Calculated properties

With ωB97M-V//ωB97X-D3(BJ), we obtain for gaseous NbCl5(OMe2) (name: pentachloro(dimethyl ether)niobium) a Nb(4d) character of the attached electron's orbital at the anion's equilibrium geometry of 68 %, a Cl(3p) character of the attached electron's orbital at the anion's equilibrium geometry of 26 %, a proportion of the added electron's orbital lying outside the occupied shells of the free atoms at the optimized anion geometry of 6 % and an rms radius of the added electron's orbital at the anion equilibrium geometry of 1.6 Å.